Computed values

Compound; Space group; Theory; Result
Ga2SeS; P-6m2; PBE+D4; V/N 22.7 Å³/atom
CaCN2; R-3m; PBE0@PBE; calculated electronic band gap 5.60 eV